Simulation summary

1. antipolar orthorhombic (Pbca) Hf0.5Zr0.5O2 with Te on 12.5% of the cation sites, stress-free, one quasi-random Hf14Zr14Te4O64 cell: HSE06 on r²SCAN+rVV10 geometries (remark: not checked against measurements) highest occupied electronic level measured from that of the polar Pca2_1 structure, with energies lined up at the anions 0.05 eV, conduction band minimum relative to that of the polar Pca21 phase (aligned at the anions) -0.11 eV
2. ZrO₂ (polar orthorhombic Pca2₁) doped with Ca on 3.12% of the cation sublattice and charge-balanced by vacancies on 1.56% of O sites, (111) epitaxial film, biaxial strain of +3%, alloy modelled by one Zr₃₁CaO₆₃ SQS, spatially uniform switching by oxygen transit through the metal planes, via Pbcm: HSE06 on r²SCAN+rVV10 geometries (remark: not checked against measurements) activation barrier for ferroelectric switching 174.2 meV per formula unit
3. gaseous OsCp, name: (cyclopentadienyl)osmium: ωB97M-V//ωB97X-D3(BJ) (remark: a structure keeps a stray imaginary mode) vertical IE 5.96 eV
4. O-covered Ir(111) (0.25 ML, fcc sites, 2×2), surface Ir atom (bonded to 9 Ir, and to S of the adsorbate; 1.2 Å below the adsorbate-free surface's top heavy atom) beside intact adsorbed H2S, adsorbed at an areal density of 0.98/nm²: r²SCAN on r²SCAN+rVV10 geometries ground-state Bader charge of Ir -0.01 e, atoms-in-molecules (AIM) charge on Ir with the core vacancy present and its charge counted -0.16 e
5. CH₃CH₂C(O)CHCHCHCH on the (0001) surface of ruthenium: optB88-vdW//rev-vdW-DF2 (remark: the same calculation in rev-vdW-DF2 missed its lab check) formation energy relative to CH₄(g), H₂O(g) and H₂(g) 4.91 eV
6. Cu₂O(100) with 5.6 bridging OH/nm² (model of native copper oxide), reaction Zr(NMe2)4 → Zr(NMe2)3* + NMe2* (with further changes of bonds; Zr(NMe2)4 = tetrakis(dimethylamido)zirconium), 1.43 nm² supercell: r²SCAN+rVV10 (remark: this method missed its lab check on barriers; crowded by its periodic images; includes a rearrangement of the surface; the saddle may be that of another motion) surface reaction barrier starting from the adsorbed state 0.56 eV
7. gas-phase dissociation CH2FCF3⁻ (much stretched) → CF3⁻ + CH2F, parent molecule: 1,1,1,2-tetrafluoroethane: ωB97M-V//ωB97X-D3(BJ) (remark: not checked against measurements; the ion is at best metastable) dissociation energy at 0 K 1.79 eV
8. clean (001)-oriented monoclinic HfO₂ surface, surface O atom (bonded to Hf, and to O of the adsorbate; 0.7 Å above the adsorbate-free surface's top heavy atom) beside reacted O3 (split into O2 (on Hf) and O (on Hf and O)), adsorbed at an areal density of 0.95/nm²: r²SCAN ΔSCF on r²SCAN+rVV10 geometries (remark: its lab check passed, but had no case like this; the surface is metastable, as it has a lower form; other products may be lower; less sure, as electrons probably drifted into a level that the hole pulls down) O 1s XPS binding energy referred to the vacuum level of the surface before adsorption and calibrated to a single measured peak 538.34 eV, E_B(O 1s) − E_B(substrate O 1s) 2.30 eV, core-hole screening contribution to the O 1s BE shift relative to the substrate signal -0.59 eV
9. amorphous SiO2 with 4.1 Si-CH3 per nm², C atom (in C2H5; bonded to 3 H and C) of reacted AlEt3 (split into C4H10Al (on O) and C2H5 (on Si)), coverage 0.69 per nm²: r²SCAN on r²SCAN+rVV10 geometries (remark: one small patch, and a learned potential made the glass; other products may be lower) ground-state Bader charge of C 0.04 e, atoms-in-molecules (AIM) charge on C with the core vacancy present and its charge counted -1.11 e, Bader electron gain ΔN of the adsorbate in response to core ionization (overestimates the transferred charge) 0.12
10. Zn single atom on free-standing 1H-phase MoS₂ monolayer with one Re dopant occupying one Mo site: rev-vdW-DF2 on r²SCAN+rVV10 geometries (remark: not checked against measurements) permeation barrier across the sheet, referenced to the landing site 4.56 eV
11. gas-phase dissociative ionization e⁻ + RhCp(py) → RhCp⁺ + pyridine + 2 e⁻, py: pyridine: r²SCAN-D4//ωB97X-D3(BJ) (remark: not checked against measurements) 0 K thermochemical limit for the reaction 8.77 eV
12. gas-phase dissociative ionization e⁻ + TiCpF → TiCp + F⁺ + 2 e⁻: CCSD(T)//ωB97X-D3(BJ) (remark: not checked against measurements; a ground state's spin is unsure) 0 K thermochemical limit for the reaction 24.12 eV
13. amorphous 1:1:2 indium-gallium-zinc oxide, In atom (bonded to 5 O at 2.09 to 2.16 Å), quenched structure 4, no defects: HSE06 on r²SCAN geometries (remark: such values missed their lab check, which had only other elements; a learned potential made the glass) ¹¹⁵In NMR quadrupolar coupling parameter C_Q 313 MHz
14. elementary step SiBrI₃* + * → SiI₃* + Br* on tetragonal WSi₂(112) with Si termination: harmonic transition-state theory on r²SCAN+rVV10//rev-vdW-DF2 (remark: the same calculation in rev-vdW-DF2 missed its lab check on barriers; an adsorbate has partly split; the barrier may be far too high, as the path may not begin at the reactant's lowest pose; the saddle is mainly another motion than the bond's breaking; further bonds break past the saddle) log10 of the rate constant of the forward reaction in s⁻¹ at 200 °C 1.2, log10 of the rate constant of the forward reaction in s⁻¹ at 300 °C 3.1, log10 of the rate constant of the forward reaction in s⁻¹ at 400 °C 4.5
15. H–Si(110) (every top-layer Si singly H-terminated), GeH4 adsorbed, 1.25 nm² supercell: rev-vdW-DF2//r²SCAN+rVV10 (remark: not checked against measurements) adsorption energy for molecular (undissociated) adsorption, negative if favorable -0.15 eV
16. amorphous In-Zn oxide (In:Zn = 1:3), In atom (bonded to 6 O; 3.59 Å from the defect) at an O vacancy holding two H (charge +2; as one H on metal and a hydroxyl; the missing O was bonded to 1 In and 3 Zn; nearest metals Zn at 2.0 Å, Zn at 2.3 Å, Zn at 2.4 Å, In at 2.4 Å and Zn at 3.2 Å): r2SCAN (remark: not checked against measurements; a learned potential made the glass; without the cell's charged background, about 0.2 eV higher per unit of positive charge; with the core hole its sign may differ) initial-state In 1s core-level shift (CLS) from the mean In binding energy in the defect-free film -0.13 eV, change in the atom's initial-state In 1s binding energy on introducing the defect 0.05 eV
17. gas-phase reaction CH3C(O)OH + cyclo[NHSiH2NHSiH2] → CH3C(O)OSiH2NHSiH2NH2, second reactant: a molecular model of a silazane ring of two Si; surface modeled: silicon nitride: transition-state theory with Eckart tunneling on CCSD(T)//ωB97X-D3(BJ) (remark: not checked against measurements; a structure keeps a stray imaginary mode; overstated, as the saddle lies below the reactants) log10 rate constant (cm3 molecule-1 s-1, 100 °C, high-P limit) -12.6, log10 rate constant (cm3 molecule-1 s-1, 200 °C, high-P limit) -13.1, log10 rate constant (cm3 molecule-1 s-1, 300 °C, high-P limit) -13.4, log10 rate constant (cm3 molecule-1 s-1, 400 °C, high-P limit) -13.6
18. the reaction CH3C(CH2)O* → CH3C(CH)O* + H* on N/Ti-terminated TiN(100): rev-vdW-DF2 (remark: this method missed its lab check) E_TS − E_IS, with the adsorbed reactant as initial state 1.32 eV
19. product complex of the gas-phase ligand exchange Ru(C2H5)Cp(CO)2 + AlH3 → RuHCp(CO)2 + AlH2(C2H5), singlet spin state: r²SCAN-D4//ωB97X-D3(BJ) (remark: not checked against measurements) ΔH(298 K) relative to separated reactants -115.3 kJ/mol
20. lanthanum- and scandium-doped Pca2_1 HfO₂ with the two dopants on 3.12% and 3.12% of the cation sites respectively and 1.56% of the O sites vacant for charge compensation, zero stress, one Hf₃₀LaScO₆₃ special quasirandom structure (SQS): r2SCAN (remark: not checked against measurements) a-axis lattice parameter 5.256 angstrom, b-axis lattice parameter 5.037 angstrom, cell length c 5.082 angstrom
21. indium gallium zinc oxide in P2/m, aluminum–oxygen defect pair (Al_Zn–Oᵢ), Ga and Zn ordered in rows, charge 0, spin 1/2, about C1 symmetry, nucleus: Ga with 5 O at 1.82 to 2.18 Å, 1.82 Å from the atom with the most spin: PBEsol on HSE06 geometries (remark: this charge is never the stable one; the isotropic part lacks core polarization) A_iso(⁶⁹Ga) -59.8 MHz, ⁶⁹Ga anisotropic hyperfine parameter b (A∥ = a + 2b) 1.40 MHz
22. α-aluminium trifluoride, germanium-for-aluminum substitution (Ge_Al): r²SCAN with HSE06 band edges (remark: the host's gap may be too narrow; this method missed its lab check) charge-state transition level (1+/1-) referenced to the VBM 6.56 eV, charge-state transition level (1+/1-) under the CBM 3.96 eV
23. gas-phase reaction Sr(NMe2)2 → Sr(NMe2) + NMe2: a collision-limit estimate on PBE0-D3(BJ) (remark: not checked against measurements) log10 of the upper-bound first-order rate constant (s⁻¹) in the high-pressure limit at 200 °C -6.8, log10 of the upper-bound first-order rate constant (s⁻¹) in the high-pressure limit at 300 °C -2.3, log10 of the upper-bound first-order rate constant (s⁻¹) in the high-pressure limit at 400 °C 0.9
24. zircon-type hafnium(IV) silicate, carbon-for-oxygen substitution (C_O): DD-RSH-CAM charge-state transition level (4+/0) referenced to the VBM 3.88 eV, charge-state transition level (4+/0) under the CBM 4.98 eV, acceptor ionization energy (0/1-) 4.74 eV, charge-state transition level (0/1-) under the CBM 4.12 eV, charge-state transition level (1-/2-) referenced to the VBM 5.86 eV, charge-state transition level (1-/2-) under the CBM 3.00 eV